DFT results

LaGeP₂ (C2/m)
functional: r2SCAN+rVV10
atomic volume: 21.8 Å^3/atom

W5AuBi (P4mm)
functional: r²SCAN
atomic volume: 18.6 Å^3/atom